First-principles data

Task: estimate the r2SCAN result for an N dangling bond (backed by three Ga) near the interface of SiO2 on the polar faces of Al0.25Ga0.75N (1.1 Å into the Al0.25Ga0.75N from interface 2, the N face, (000-1), of Al0.25Ga0.75N against SiO2, Fermi level at the VBM of Al0.25Ga0.75N, against H2 molecules) (remark: one site in one model; the defect moves or rebonds away from this site; not converged with the cell's size; not checked against measurements).
Answer: formation energy from the H-passivated site (charge +1) 2.86 eV

Q: What does HSE06 give for the •C≡Si3 defect near the Al2O3/4H-SiC(0001) interface (1.0 Å into the 4H-SiC from interface 2, the C face, (000-1), of 4H-SiC against Al2O3, Fermi level at the VBM of 4H-SiC, against H2 molecules) (remark: one site in one model; not checked against measurements)?
A: The formation energy from the H-passivated site (charge +1) is 2.20 eV, the formation energy from the H-passivated site (charge 0) is 2.01 eV and the formation energy from the H-passivated site (charge -1) is 3.40 eV.

Task: estimate the r2SCAN result for near-interface trivalent silicon (two Si back bonds, one O back bond), Al2O3 on Si(001) (0.6 Å into the Si from interface 1, the upper (001) face of Si against Al2O3, Fermi level at the VBM of Si, against H2 molecules) (remark: one site in one model; not checked against measurements).
Answer: formation energy from the H-passivated site (charge +1) 0.77 eV, formation energy from the H-passivated site (charge 0) 1.10 eV and formation energy from the H-passivated site (charge -1) 1.76 eV

Q: What does HSE06 give for a Si dangling bond (backed by three Si, a centre of the Pb family) near the interface of SiO2 on (001) silicon (model 3) (0.9 Å into the Si from interface 1, Fermi level at the VBM of Si, against H2 molecules) (remark: one site in one model; not checked against measurements)?
A: The formation energy from the H-passivated site (charge +1) is 1.18 eV, the formation energy from the H-passivated site (charge 0) is 1.17 eV and the formation energy from the H-passivated site (charge -1) is 2.02 eV.

Task: estimate the HISS result for an N dangling bond (backed by three Ga) near the interface of Si3N4 on the polar faces of GaN (1.0 Å into the GaN from interface 2, the N face, (000-1), of GaN against Si3N4, Fermi level at the VBM of GaN, against H2 molecules) (remark: one site in one model; not checked against measurements).
Answer: formation energy from the H-passivated site (charge 0) 2.62 eV and formation energy from the H-passivated site (charge -1) 4.38 eV

Task: estimate the r2SCAN result for a C dangling bond (backed by three Si, a C adatom over a second-layer C) near the interface of nitrided SiO2 on the polar faces of 4H-SiC (0.4 Å into the amorphous SiO2 from interface 1, the Si face, (0001), of 4H-SiC against nitrided SiO2, Fermi level at the VBM of 4H-SiC, against H2 molecules) (remark: one site in one model; not checked against measurements).
Answer: formation energy from the H-passivated site (charge +1) 0.17 eV, formation energy from the H-passivated site (charge 0) 2.23 eV and formation energy from the H-passivated site (charge -1) 5.00 eV

Task: estimate the HISS result for an As dangling bond (backed by one Al, one Ga and one In) near the interface of Al2O3 on As-terminated In0.5Ga0.5As(001) (0.8 Å into the In0.5Ga0.5As from interface 2, the lower As-terminated (001) face of In0.5Ga0.5As against Al2O3, Fermi level at the VBM of In0.5Ga0.5As, against H2 molecules) (remark: one site in one model; the carrier is trapped on other atoms nearby; not checked against measurements).
Answer: formation energy from the H-passivated site (charge 0) 0.48 eV

Task: estimate the HISS result for an Si2=N• dangling bond near the Si3N4/polar Al0.25Ga0.75N interfaces (3.4 Å into the amorphous Si3N4 from interface 2, the N face, (000-1), of Al0.25Ga0.75N against Si3N4, Fermi level at the VBM of Al0.25Ga0.75N, against H2 molecules) (remark: one site in one model; not checked against measurements).
Answer: formation energy from the H-passivated site (charge 0) 2.25 eV and formation energy from the H-passivated site (charge -1) 4.62 eV

Task: estimate the HSE06 result for near-interface Si dangling bond (back bonds: 2 N, 1 O) in Si2N2O on Si(001) (3.5 Å into the amorphous Si2N2O from interface 1, Fermi level at the VBM of Si, against H2 molecules) (remark: one site in one model; not checked against measurements).
Answer: formation energy from the H-passivated site (charge +1) 2.26 eV, formation energy from the H-passivated site (charge 0) 1.81 eV and formation energy from the H-passivated site (charge -1) 3.17 eV

Q: What does r2SCAN give for a Si dangling bond (backed by two Si and one Ge, a model of the Pb1 centre) near the interface of SiO2/Si0.75Ge0.25(001) strained to Si (1.0 Å into the Si0.75Ge0.25 from interface 1, Fermi level at the VBM of Si0.75Ge0.25, against H2 molecules) (remark: one site in one model; not checked against measurements)?
A: The formation energy from the H-passivated site (charge +1) is 1.34 eV, the formation energy from the H-passivated site (charge 0) is 1.00 eV and the formation energy from the H-passivated site (charge -1) is 1.56 eV.

Q: What does HISS give for a Ga dangling bond with two As and one O back-bond near the Al2O3/Ga-terminated GaAs(001) interface (0.5 Å into the GaAs from interface 2, the lower cation-terminated (001) face of GaAs against Al2O3, Fermi level at the VBM of GaAs, against H2 molecules) (remark: one site in one model; not checked against measurements)?
A: The formation energy from the H-passivated site (charge +1) is 0.03 eV, the formation energy from the H-passivated site (charge 0) is 1.07 eV and the formation energy from the H-passivated site (charge -1) is 2.41 eV.